DFT results

When W₅Sn [Cmmm] is calculated with PET-MAD-S 1.6 (machine-learned potential), the formation energy is 0.35 eV per atom.